Calculated properties

| Formula | Case | Theory | Remark | Result |
|---|---|---|---|---|
| Si(100)-(2×1), with one Cl on each dimer atom | etch step (*Ge)(*Si)SiCl2 + HCl(g) → (*Si)SiCl3 + *GeH (HCl breaking the Si-Ge back bond; once the site has reacted with 1 Cl2; Ge in place of one of the site's Si neighbours), 1.18 nm² cell | rev-vdW-DF2//r²SCAN+rVV10 | not checked against measurements; includes the strain of a crowded layer | adsorption energy before reaction (negative if bound) -0.08 eV; reaction energy (from the separated reactants to the product) -0.72 eV |
| a-SiO2 with 4.1 OH/nm² | reaction O-H* + Si(OMe)4 → O-Si(OMe)3* + MeOH (first ligand exchange), in-plane supercell area 1.45 nm² | rev-vdW-DF2//r²SCAN+rVV10 | not checked against measurements; one patch of a glass that a learned potential made | adsorption energy before reaction (negative if bound) -1.22 eV; reaction energy (from the separated reactants to the separated products) -0.43 eV; reaction energy (from the separated reactants to the separated products, at the best site found) -0.85 eV; reaction energy (from the separated reactants to the adsorbed products, before desorption) -0.74 eV; desorption energy of the gaseous product 0.30 eV |
| otherwise hydrogen-covered silicon (001)-(2×1) surface | reaction SiH3Cl(g) → SiH2Cl* + H* (dissociative adsorption; SiH2Cl goes to the Ge atom and H to the Si atom) at the two atoms of one dimer (bare Si and bare Ge), in-plane supercell area 2.36 nm² | ωB97M-V//r²SCAN+rVV10 with a CCSD(T) cluster correction | not checked against measurements | adsorption energy before reaction (negative if bound) -0.41 eV; reaction energy (from the separated reactants to the product) -2.27 eV |
| hydroxylated (-111) surface of monoclinic HfO2, bearing 2.3 terminal and 2.3 bridging OH groups per square nanometre | reaction O-H* + Zr(NMe2)4 → O-Zr(NMe2)3* + HNMe2 (first ligand exchange), in-plane supercell area 1.31 nm² | rev-vdW-DF2//r²SCAN+rVV10 | not checked against measurements | adsorption energy before reaction (negative if bound) -2.51 eV; reaction energy (from the separated reactants to the separated products) -3.00 eV; reaction energy (from the separated reactants to the adsorbed products, before desorption) -2.84 eV |
| β-Ga2O3(010), bare | reaction HfCl4 → HfCl3* + Cl* (dissociative adsorption), in-plane supercell area 1.37 nm² | RPBE//r²SCAN+rVV10 | not checked against measurements | adsorption energy before reaction (negative if bound) -1.83 eV; reaction energy (from the separated reactants to the product) -2.05 eV; reaction energy (from the separated reactants to the product, at the best site found) -2.50 eV |
| β-Si3N4(0001) with 6.0 NH2 and 6.0 NH per nm² | reaction N-SiH2(NEt2)* + NH3 → N-SiH2(NH2)* + HNEt2 (co-reactant's ligand exchange; following N-H* + SiH2(NEt2)2 → N-SiH2(NEt2)* + HNEt2; the grafted Si is bonded to one NH of the surface), 1.50 nm² cell | ωB97M-V//r²SCAN+rVV10 | not checked against measurements | adsorption energy before reaction (negative if bound) -0.29 eV; reaction energy (from the separated reactants to the separated products) 0.19 eV; reaction energy (from the separated reactants to the adsorbed products, before desorption) -0.18 eV; desorption energy of the gaseous product 0.37 eV |
| Ge(100)-(2×1)-H with singly H-terminated dimer atoms | reaction Ge-H* + AlMe3 → Ge-AlMe2* + CH4 (ligand exchange on a hydrogen-ended surface), in-plane supercell area 1.28 nm² | rev-vdW-DF2//r²SCAN+rVV10 | not checked against measurements | adsorption energy before reaction (negative if bound) -0.51 eV; reaction energy (from the separated reactants to the separated products) -0.97 eV; reaction energy (from the separated reactants to the adsorbed products, before desorption) -1.13 eV; desorption energy of the gaseous product 0.17 eV |
| bare amorphous InGaZnO4 | reaction AlMe3 → AlMe2* + Me* (dissociative adsorption), 1.16 nm² cell | HSE06-D3(BJ)//r²SCAN+rVV10 | not checked against measurements; one patch of a glass that a learned potential made | adsorption energy before reaction (negative if bound) -2.44 eV; reaction energy (from the separated reactants to the product) -3.27 eV; reaction energy (from the separated reactants to the product, at the best site found) -4.03 eV |
| H-terminated GaN(0001)-(2×2) with N adatoms | reaction Mg(C5H5)2(g) + H* → MgC5H5* + C5H6(g) (exchange with a surface group; the molecule's C atom bonds to the surface group's H atom, and the rest of the molecule stays on the surface) at a surface N adatom, in-plane supercell area 1.05 nm² | RPBE//r²SCAN+rVV10 | not checked against measurements | adsorption energy before reaction (negative if bound) 0.65 eV; reaction energy (from the separated reactants to the separated products) 0.81 eV; reaction energy (from the separated reactants to the adsorbed products, before desorption) 1.35 eV; desorption energy of the gaseous product -0.54 eV |
| fluorinated α-Al2O3(0001), θ(F) = 10.2 nm⁻² | ligand transfer F* + TiCl4 → Cl* + TiFCl3, which hands Cl to a top Al atom (originally bonded to 2 O and 2 F), 1.37 nm² slab cell | r²SCAN+rVV10 | not checked against measurements; the starting site has a lower form | adsorption energy before reaction (negative if bound) -0.86 eV; reaction energy (from the separated reactants to the separated products) -0.01 eV; reaction energy (from the separated reactants to the adsorbed products, before desorption) -1.02 eV; desorption energy of the gaseous product 1.01 eV |